According to LAK, monteponite (CdO) has a density of states within about 0.4 eV of the Fermi level of 0.124 states/eV per atom.
According to LDA, rock-salt ZrN has a density of states within about 0.4 eV of the Fermi level of 0.306 states/eV per atom.
At the PBEsol level, a neutral Li vacancy in LiMg2Pt (Fm-3m) (32-atom cell) shows a density of states within about 0.4 eV of the Fermi level of 0.346 states/eV per atom.
According to PBE, the neutral Ta_W defect in CsCl-type TaW (32-atom cell) has a density of states within about 0.4 eV of the Fermi level of 0.762 states/eV per atom.
At the AM05 level, HfTiC2 (R-3m, rhombohedral) shows a density of states within about 0.4 eV of the Fermi level of 0.162 states/eV per atom.
According to revTPSS, TaNb2CN2 (P3m1, trigonal) has a density of states within about 0.4 eV of the Fermi level of 0.395 states/eV per atom.
According to PBE, HfTiSSe3 (Pm, monoclinic) has a density of states within about 0.4 eV of the Fermi level of 0.223 states/eV per atom.
According to PBEsol, Ba2Pd4BiAs3 (I4mm, tetragonal) has a density of states within about 0.4 eV of the Fermi level of 0.544 states/eV per atom and an energy of mixing from BaPd2As2 and BaPd2Bi2 in the P4/mmm structure of 22.32 meV/atom.
According to PBEsol, the neutral V_Si defect (site 2 of 4) in ZrTiSi4 (Amm2, orthorhombic) (30-atom cell) has a density of states within about 0.4 eV of the Fermi level of 0.303 states/eV per atom.
At the PBEsol level, the neutral Si_Pd defect in PdNiSi2 (Pmn21, orthorhombic) (32-atom cell) shows a density of states within about 0.4 eV of the Fermi level of 0.341 states/eV per atom.
According to PBE, the W_Ti defect in TiTaRe2 (Fm-3m, cubic) (1 in 8) has a density of states within about 0.4 eV of the Fermi level of 0.474 states/eV per atom.
At the r²SCAN level, a 2D form of ZrCl (remark: doubtful) shows a density of states within about 0.4 eV of the Fermi level of 0.209 states/eV per atom.
According to revPBE, PdGe (P213, cubic) (remark: doubtful: the average over energy may be far from the value at the Fermi level itself, and can even change the other way) has a density of states within about 0.4 eV of the Fermi level of 0.358 states/eV per atom.
According to PBE, Bi substituting for Re in a sheet of MoReS4 (under +1.6% of biaxial strain in its plane, 16.7% Bi) has a density of states within about 0.4 eV of the Fermi level of 0.272 states/eV per atom.
According to PBEsol, the neutral V_Se defect (next to 2 Hf and 1 Ta) in a sheet of HfZrTaSe6 (27-atom cell) has a density of states within about 0.4 eV of the Fermi level of 0.434 states/eV per atom.
At the PBEsol level, ZrHO (F-43m) (remark: doubtful) shows a density of states within about 0.4 eV of the Fermi level of 0.695 states/eV per atom.